1. B substituting for Si at the Σ3 (111)[1-10] symmetric tilt grain boundary in diamond-cubic Si, substituting on the most compressed Si site, charge -1, one solute atom per 1.16 nm²: DFT (r2SCAN) (remark: not checked against measurements; no finite-size charge correction) segregation energy from a substitutional site in bulk Si (negative if bound) 0.02 eV